First-principles data

Q: What does GGA-PBEsol give for rock-salt CdS [Fm-3m] (+1% uniaxial strain along [110]) (remark: doubtful: the gap is so narrow that the bands may be crossed or inverted)?
A: The computed minimum direct energy gap is 1.702 eV.
Experiment gives unstrained CdS (wurtzite, P63mc) a band gap of 2.41 eV (direct).

Q: What does r2SCAN50 give for CdHg4S2Se3 [R3m, No. 160]?
A: The computed minimum direct energy gap is 2.445 eV.